Calculated properties

According to HISS + transition-state theory with a kT/h prefactor, a regular Si-Si bond near the interface of SiO2 on Si(001) (0.2 Å into the amorphous SiO2 from interface 2, total charge 0, reaction: Si-Si + NH3 → Si-NH2 + H-Si) (remark: one path at one site in one model; the bonds that change differ from those named; not checked against measurements) has a log₁₀ of the forward reaction rate (s⁻¹) including zero-point energy at 125 °C of -26.7, a log₁₀ of the forward reaction rate (s⁻¹) including zero-point energy at 400 °C of -10.3, a base-10 logarithm of the reverse rate constant (s⁻¹) including zero-point energy at 125 °C of 0.0 and a base-10 logarithm of the reverse rate constant (s⁻¹) including zero-point energy at 400 °C of 5.5.
At the r2SCAN+rVV10 level, the etch step (*Ge)3GeH + NH3(g) → (*Ge)2GeH(NH2) + *GeH (NH3 breaking the Ge-Ge back bond) on H/Ge(111) at a coverage of one H on every top-layer Ge atom (supercell cross-section 1.25 nm²) shows a final-state length of the newly formed Ge–N bond of 1.85 Å and a final-state length of the newly formed Ge–H bond of 1.54 Å.
According to r2SCAN+rVV10, HfO₂:Gd,Sc (antipolar Pbca, Gd = 6.25% of cations, Sc = 6.25% of cations, compensating V_O = 3.12% of O sites) (relaxed lattice parameters and positions (zero stress), one Hf₂₈Gd₂Sc₂O₆₂ SQS, no configurational averaging) has an effective coordination of O atoms of 3.4 and a mean bond length at O sites of 2.128 Å.
According to RPBE//r2SCAN+rVV10, the etch step (*C)3Si(OH) + H2O(g) + H2O(g) → (*C)2Si(OH)2 + *CH + H2O(g) (H2O breaking the Si-C back bond, with a second H2O as the proton's relay) on OH/4H-SiC(0001) (1 OH per surface Si site) (supercell cross-section 0.98 nm²) (remark: not checked against measurements; a better way to the gas may need less; on the hexagonally stacked one of this polytype's two terraces) has a desorption energy of the gas-phase product of 0.12 eV.
According to ωB97X-D3(BJ), gaseous XeF⁻ (singlet, in loosely held pieces, anion of: xenon monofluoride) has an E_ZPE of 0.007 eV and a harm. freq. of 114 cm-1.
According to transition-state theory on rev-vdW-DF2 with r2SCAN+rVV10's prefactor, a single Co adatom on bare TiN(100) (remark: the same calculation in r2SCAN+rVV10 missed its lab check on barriers; functionals disagree on its spin) has a single-path hopping rate in the most favorable direction at 25 °C of 7.9e+08 s⁻¹, a single-path hopping rate in the most favorable direction at 100 °C of 3.7e+09 s⁻¹, a single-path hopping rate in the most favorable direction at 250 °C of 2.2e+10 s⁻¹ and a single-path hopping rate in the most favorable direction at 400 °C of 5.8e+10 s⁻¹.
According to optB88-vdW//r2SCAN+rVV10, the reaction SiMe3(NHSiMe3) → hmds* + H* (by N-H scission, opening one of the surface's Si-O bonds; SiMe3(NHSiMe3) = hexamethyldisilazane) on model SiOCH: methylated a-SiO₂, 2.8 Si-CH₃ nm⁻², 1.4 OH nm⁻² (simulation cell cross-section 1.45 nm²) (remark: r2SCAN+rVV10 missed its lab check on barriers; a higher saddle may lie on the way; one patch of a glass that a learned potential made; the saddle may be that of another motion; the slab may have a lower form) has a ΔE‡ (from the adsorbed state) of 2.06 eV and a saddle-point energy relative to the isolated reactants of 0.81 eV.
At the RPBE on r2SCAN geometries level, Ag migration by the vacancy mechanism in TaC (space group Fm-3m) (on C's site, paired with a vacancy of C) (remark: not checked against measurements) shows an Eb(solute–vacancy), with Eb > 0 for attraction of 0.13 eV.
At the r2SCAN ΔSCF on HSE06 geometries level, an Al atom (bonded to 3 O at 1.75 to 1.85 Å and 1 N at 1.88 Å; 3.6 Å from the defect's centre; 0.8 Å into the amorphous Al2O3 from the interface at the N face (000-1) of Al0.25Ga0.75N) at an O vacancy (charge 0; 2.9 Å into the amorphous Al2O3 from the interface at the N face (000-1) of Al0.25Ga0.75N) in a stack of Al₂O₃ on (0001) Al₀.₂₅Ga₀.₇₅N (remark: atoms' shifts narrowly missed their lab check; one small model of the interface; the glass has partly ordered; the frozen core made Al's shifts 12% off in test molecules) shows an Al 2p BE shift vs. the same atom without the defect of 0.10 eV.
According to optB88-vdW//rev-vdW-DF2, C6* (chain) → CCCCC* + C* on Ru(101̄5) (chain-C6: a chain of bare carbon atoms) (remark: not checked against measurements) has a ΔEr (each adsorbed species calculated separately) of 0.03 eV.
At the r2SCAN+rVV10 level, Mg_ad on free-standing ML h-BN (remark: not checked against measurements) shows a formation enthalpy of the neutral defect relative to hcp Mg of 1.68 eV.
At the ωB97M-V//ωB97X-D3(BJ) level, gaseous GeH3(NEt2) (name: (diethylamino)germane) shows a cation energy change on optimisation from the neutral molecule's geometry of -0.53 eV.
According to r2SCAN+rVV10, HfO₂:(Nb,N) in the polar Pca2₁ phase, 3.12% cation-site Nb and 1.56% anion-site N (relaxed lattice parameters and positions (zero stress), one Hf₃₁NbO₆₃N SQS, no configurational averaging) has a mean Born charge of niobium of 5.95 e, a mean Born charge of hafnium of 5.22 e, a mean Born charge of oxygen of -2.61 e and a mean Born charge of nitrogen of -3.16 e.
According to PBEsol (partly with r2SCAN force constants) + T-matrix and Boltzmann transport, substitutional titanium on the aluminum site (Ti_Al) in aluminum nitride AlN (neutral charge state, 1 unpaired electron, defect concentration 1 × 10²⁰ cm⁻³) (remark: the same calculation in r2SCAN missed its lab check; leaves out scattering by the defect's spin or reorientation; the force constants are rough; sensitive to a small gap between the defect's levels) has an average phonon-defect relaxation rate 1/τ at 2 THz, mass mismatch only of 0.087 ns⁻¹, an average phonon-defect relaxation rate 1/τ at 3 THz, mass mismatch only of 0.52 ns⁻¹, an average phonon-defect relaxation rate 1/τ at 4 THz, mass mismatch only of 2.1 ns⁻¹, an average phonon-defect relaxation rate 1/τ at 6 THz, mass mismatch only of 30 ns⁻¹, an average phonon-defect relaxation rate 1/τ at 8 THz, mass mismatch only of 35 ns⁻¹ and an average phonon-defect relaxation rate 1/τ at 12 THz, mass mismatch only of 28 ns⁻¹.
According to rev-vdW-DF2, SiCl on Si-terminated TaSi₂(101̄2) has a sum of net atomic Bader charges over the adsorbate of -0.33 e, a work function shift on adsorption at 1 adsorbate per 1.53 nm² of 0.10 eV and an upper end of the adsorbate's harmonic vibrational spectrum of 521 cm-1.
At the ωB97M-V/SMD//B3LYP-D4 level, the reaction in which H₂O₂ in water oxidizes the silicon–germanium bond of the SiGe model cluster Si(GeH₃)₂F-GeH₃ (3 extra explicit H2O, [etchant] = 1 M, multistep oxidation pathway) (remark: this method missed its lab check; ωB97M-V's barriers for Ge and SiGe are far above those from measured etch rates) shows an electronic part (gas phase) of the Gibbs activation barrier at 25 °C of 45.6 kJ mol⁻¹, a ΔΔG‡_solv (continuum model, 25 °C) of -7.6 kJ mol⁻¹, a zero-point vibrational energy (ZPVE) contribution to the Gibbs energy of activation at 25 °C of -1.8 kJ mol⁻¹, a thermal contribution to the activation enthalpy (excluding zero-point energy) at 25 °C of 0.3 kJ mol⁻¹ and an entropic barrier −TΔS‡ at 25 °C of 52.8 kJ mol⁻¹.
According to PBE0-D3(BJ)/SMD//B3LYP-D4, the etch reaction of SiH(SiH₃)₂-SiH₃ with HF + HCl (silicon cluster model, Si-Si bond breaking, aqueous) (1 M pre-complexed etchant, +3 explicit H2O, direct reaction, no adduct formed) (remark: this method missed its lab check; the change with temperature is unreliable) has a log10 of the Eyring rate constant per bond (s⁻¹) at 80 °C and 1 M preassociated etchant of -8.2.
According to CCSD(T)//PBE0-D3(BJ), the gas-phase reaction Y(OEt)3 → Y(OH)(OEt)2 + C2H4 (remark: not checked against measurements) has a one-step enthalpy of the transition state relative to the reactants at 298 K of 280.5 kJ mol⁻¹.
At the r2SCAN ΔSCF on r2SCAN+rVV10 geometries level, a Cl atom (bonded to Si) of intact adsorbed SiH2Cl2 on clean Mo(110) (adsorption density 0.89 nm⁻²) (remark: not checked against measurements; at best metastable, as a reacted form is lower) shows a Cl 2p3/2 BE shift (after adding the work function of the surface without adsorbates, reference: Cl attached to Si in SiH₂Cl₂ vapor) of -2.69 eV, an initial-state contribution to the Cl 2p3/2 core-level shift relative to Cl bonded to Si in gas-phase SiH₂Cl₂, with the work function of the adsorbate-free surface added of -0.25 eV and a core-hole screening part of the Cl 2p3/2 CLS relative to Cl bonded to Si in an isolated SiH₂Cl₂ molecule, with the pre-adsorption surface work function added to the binding energy of -2.44 eV.
At the r2SCAN+rVV10 level, the band of the antisymmetric deformation of SiH3 bonded to Si (2 modes per cell) at the reacting site after the step SiH4(g) → SiH3* + H* (at the two atoms of one dimer (bare Si and bare Si)) on clean Si0.75Ge0.25(001)-2×1 (supercell cross-section 2.4 nm²) (remark: not checked against measurements; this method's intensities are noisy on Si and Ge, and weak ones by twofold or more; the product may have lower forms) shows a per-cell infrared absorption intensity for light polarized normal to the surface of 6.3 km/mol.
According to DFT (LDA), antiparallel 2L HfSe₂ at the AbC AcB → AbC BaC sliding midpoint (anions in capital letters, lowest plane first, gate-doped equally from both sides, carrier distribution at 300 K, atoms not allowed to move) (remark: not checked against measurements) has an electronic free energy relative to AbC AcB stacking with 3×10¹³ electrons per cm² of 12.19 meV per unit cell.
According to HSE06-D3(BJ)//r2SCAN+rVV10, (cyclopentadienyl)tris(dimethylamido)hafnium adsorbed on a full inhibitor layer of butanethiol (bound by BuSH + OH* → C4H9S* + H2O; 3.3 per nm²) on amorphous HfO2 with 6.7 OH per nm² (1.19 nm² cell) (remark: not checked against measurements; one patch of a glass that a learned potential made) has a molecular adsorption energy (negative if bound) of -0.88 eV.
At the r2SCAN + Boltzmann transport level, clean, flat face-centered cubic Ir(511) surface (p(1×1) cell) (remark: this method missed its lab check) shows a 1 - p (0 for a specular surface) of 0.690, a direction-averaged (ρ − ρ_bulk)·d per surface of a thick film of 5.14 μΩ cm nm, a dρ/d(1/t) per surface in the thick-film limit, J ∥ [011̄] of 3.77 μΩ cm nm, a dρ/d(1/t) per surface in the thick-film limit, J ∥ [25̄5̄] of 6.51 μΩ cm nm, a surface diffuseness 1 − p of the unrelaxed structure (0 = fully specular) of 0.669 and an excess resistivity × film thickness per surface, thick-film limit, assuming completely diffuse surface scattering of 7.44 μΩ cm nm.
According to scalar-relativistic CCSD(T), a pair of neutral Cd and Ta atoms in vacuum (lowest-lying state found, unrestricted orbitals) (remark: unlike r2SCAN's) has a net number of unpaired spins at a separation of 2.2 Å of 3, a net number of unpaired spins at a separation of 2.4 Å of 3, a net number of unpaired spins at a separation of 2.6 Å of 3 and a net number of unpaired spins at a separation of 2.8 Å of 3.